First-principles data

Within DFT-LDA, Ag3Cd (P63/mmc) (remark: doubtful) is found to have a density of states within about 0.4 eV of the Fermi energy of 0.347 states/eV per atom.

The (10-10) surface of wurtzite CdTe (P63mc) (4.0 Å film) was studied in PET-OMat-S+D3(BJ) (machine-learned potential), where its surface energy σ equals 0.31 J/m2.